DFT results

| compound | system | theory | remark | result |
|---|---|---|---|---|
| polar o-ZrO₂ co-doped on the cation sublattice with Ba (6.25%) and W (6.25%) | stress-free, one Zr₂₈Ba₂W₂O₆₄ SQS, monodomain, 1 = long axis, 3 = polarization direction with fluorite as the nonpolar reference | LDA | not checked against measurements | e31 piezoelectric coefficient -1.80 C/m2; e32 piezoelectric coefficient -1.44 C/m2; e15 piezoelectric coefficient -0.18 C/m2; e24 piezoelectric coefficient 1.03 C/m2 |
| β-Si₃N₄(0001) termination carrying 6.0 NH₂ + 6.0 NH per nm² | surface N atom (bonded to Si, and to Ta of the adsorbate; accepting an H bond from N; level with the adsorbate-free surface's top heavy atom) beside the adsorbed product of the step N-TaCl4* + NH3 → N-TaCl3(NH2)* + HCl (earlier: TaCl5 binds at N-H and loses Cl as HCl), θ = 0.67 nm⁻² | r2SCAN ΔSCF on r2SCAN+rVV10 geometries | its lab check passed, but had no case like this; the product may have lower forms | N 1s XPS peak position on a binding-energy scale zeroed at the adsorbate-free surface's vacuum level and calibrated with one measured line 400.06 eV; N 1s core-level shift with respect to the substrate line -0.36 eV; ΔBE_initial(N 1s) vs. substrate peak 0.04 eV; N 1s XPS shift due to final-state effects, measured from the substrate's own peak -0.40 eV |
| the transition state of the gas-phase ligand exchange VOCl3 + AlH3 → VH(O)Cl2 + AlH2Cl | singlet path | ωB97X-D3(BJ) | - | incipient Al–Cl bond distance 3.03 Å; Mayer bond order of the forming Al-Cl bond 0.12 |
| Si | Feᵢ, charge +1, spin 3/2, about C3v symmetry, nucleus: Si with 4 Si at 2.33 to 2.39 Å and 1 Fe at 2.47 Å, 2.47 Å from the atom with the most spin | HSE06 | - | atomic spin population (Voronoi partitioning) 0.011 electrons; s-orbital spin population in the atom's PAW sphere -0.002 electrons; Np↑ − Np↓ in the atom's PAW sphere 0.003 electrons; Nd↑ − Nd↓ in the atom's PAW sphere 0.003 electrons |